DFT results

- platinum disulfide (P-3m1), free-standing 2D crystal, 2-layer: PBE+D3(BJ) average nearest-neighbor distance 2.388 Å, separation of the outermost nuclei along the surface normal 7.252 Å, avg. interlayer spacing 4.790 Å
- MgAu2PbSn2 (R3m), (11-20) slab, thickness t = 9.2 Å: DFT-PBEsol average nearest-neighbor distance 2.770 Å, separation of the film's two opposite outermost atomic planes 7.221 Å, minimum atomic pair distance r_min 2.671 Å
- eta-AuSn4 (Ccce), (110) surface, 8.7 Å film: DFT-PBE average nearest-neighbor distance 2.846 Å, separation of the film's two opposite outermost atomic planes 7.550 Å, minimum atomic pair distance r_min 2.802 Å
- TiAl2 (Cmmm), (010) slab, thickness t = 6.1 Å: DFT-PBE average nearest-neighbor distance 2.741 Å, separation of the film's two opposite outermost atomic planes 4.215 Å, minimum atomic pair distance r_min 2.695 Å
- Ge4SiC3 (P3m1), (11-20) slab, thickness t = 6.7 Å: DFT-PBE average nearest-neighbor distance 1.943 Å, separation of the film's two opposite outermost atomic planes 7.105 Å, minimum atomic pair distance r_min 1.326 Å
- LiSi2N3 (Cmc2_1), (110) slab, thickness t = 9.2 Å: DFT-PBE average nearest-neighbor distance 1.748 Å, separation of the film's two opposite outermost atomic planes 7.844 Å, minimum atomic pair distance r_min 1.647 Å
- HfTiS2Se2 (Pm), sheet, 3 layers: PBE+D3(BJ) average nearest-neighbor distance 2.496 Å, separation of the outermost nuclei along the surface normal 14.76 Å, avg. interlayer spacing 5.848 Å
- Na3PN2O6 (Imm2), (010) slab, thickness t = 10.5 Å: DFT-r2SCAN average nearest-neighbor distance 1.602 Å, separation of the film's two opposite outermost atomic planes 8.760 Å, minimum atomic pair distance r_min 1.266 Å
- SiCO4 (C222_1), (110) slab, thickness t = 13.3 Å: DFT-PBEsol average nearest-neighbor distance 1.397 Å, separation of the film's two opposite outermost atomic planes 14.15 Å, minimum atomic pair distance r_min 1.196 Å
- VSiC2 (R3m), (11-20) slab, thickness t = 6.2 Å: DFT-PBEsol average nearest-neighbor distance 1.847 Å, separation of the film's two opposite outermost atomic planes 4.619 Å, minimum atomic pair distance r_min 1.798 Å
- YTi2S4I (P4/mmm), (101) slab, thickness t = 12.4 Å: DFT-PBEsol average nearest-neighbor distance 2.402 Å, separation of the film's two opposite outermost atomic planes 11.44 Å, minimum atomic pair distance r_min 2.178 Å
- WSiGe (Cmmm), (010) slab, thickness t = 8.0 Å: DFT (LDA) average nearest-neighbor distance 2.530 Å, separation of the film's two opposite outermost atomic planes 7.089 Å, minimum atomic pair distance r_min 2.408 Å
- MgPt2Al, (001) thin film, film thickness ~10 Å, plane indexed on the ordered lattice, Ag replacing the outermost Mg atoms: DFT-PBEsol average nearest-neighbor distance 2.554 Å, separation of the outermost nuclei along the surface normal 8.749 Å, shortest interatomic distance between a substituted site and the remainder of the film 2.745 Å
- In3As2Sb (P3m1), (11-20) surface, 8.8 Å film: DFT-PBEsol average nearest-neighbor distance 2.656 Å, separation of the film's two opposite outermost atomic planes 7.670 Å, minimum atomic pair distance r_min 2.613 Å
- GaBAl2As2Sb2 (Cm), (010) slab, thickness t = 4.0 Å: DFT-PBEsol average nearest-neighbor distance 2.268 Å, separation of the film's two opposite outermost atomic planes 3.572 Å, minimum atomic pair distance r_min 2.025 Å
- face-centered cubic palladium, (111) slab, thickness t = 6.8 Å: DFT-PBE average nearest-neighbor distance 2.790 Å, separation of the film's two opposite outermost atomic planes 4.567 Å, minimum atomic pair distance r_min 2.790 Å
- cobalt(II) iodide (P-3m1), free-standing 2D crystal, 2-layer: rev-vdW-DF2 average nearest-neighbor distance 2.649 Å, separation of the outermost nuclei along the surface normal 9.196 Å, avg. interlayer spacing 6.287 Å
- InGaS2Te (Imm2), (010) surface, 15.0 Å film: DFT-r2SCAN average nearest-neighbor distance 2.408 Å, separation of the film's two opposite outermost atomic planes 15.65 Å, minimum atomic pair distance r_min 2.238 Å
- CsCl-type TiZn, (110) slab, thickness t = 13.2 Å: DFT-PBEsol average nearest-neighbor distance 2.682 Å, separation of the film's two opposite outermost atomic planes 11.42 Å, minimum atomic pair distance r_min 2.657 Å
- InSbSe3, free-standing 2D crystal: DFT-PBE average nearest-neighbor distance 2.760 Å, separation of the outermost nuclei along the surface normal 6.761 Å, cell parameter a 4.034 Å, lattice parameter b 6.968 Å, average bond length from Se to its 3 closest atoms 2.797 Å
- hcp aluminum, (10-10) slab, thickness t = 14.8 Å: DFT-PBEsol average nearest-neighbor distance 2.829 Å, separation of the film's two opposite outermost atomic planes 13.09 Å, minimum atomic pair distance r_min 2.811 Å
- HZO (P2_1/m), (010) slab, thickness t = 7.1 Å: DFT-PBEsol average nearest-neighbor distance 2.006 Å, separation of the film's two opposite outermost atomic planes 5.660 Å, minimum atomic pair distance r_min 1.986 Å
- disilicon carbide (Fd-3m), (001) slab, thickness t = 4.0 Å: DFT-PBEsol average nearest-neighbor distance 1.976 Å, separation of the film's two opposite outermost atomic planes 2.073 Å, minimum atomic pair distance r_min 1.960 Å
- Hf2PtNiGe2 (R3m), (11-20) surface, 6.3 Å film: DFT-PBEsol average nearest-neighbor distance 2.472 Å, separation of the film's two opposite outermost atomic planes 4.303 Å, minimum atomic pair distance r_min 2.406 Å